Calculated properties

crystal & space group & system & theory & remark & isotropic part of the ²⁹Si hyperfine tensor [MHz] & ²⁹Si anisotropic hyperfine parameter b (with A∥ = a + 2b) [MHz] \\
\hline
diamond cubic Si & Fd-3m & Y on Si's site, charge 0, spin 1/2, about C1 symmetry, nucleus: Si with 4 Si at 2.34 to 2.36 Å, 5.27 Å from the atom with the most spin & DFT-HSE06 & sensitive to the k-mesh; the isotropic part lacks core polarization & -25.0 & -3.91 \\